Calculated properties

| crystal | symmetry | theory | average of the 6 shortest interatomic distances from the Te site [angstrom] |
|---|---|---|---|
| Sr<sub>5</sub>Te<sub>4</sub>Se | No. 12 | HSE06 | 3.331 |
| K2AcBiTe4 | P2/m | HSE06 | 3.419 |
| La4SbP2Te | P2/m | r²SCAN | 3.272 |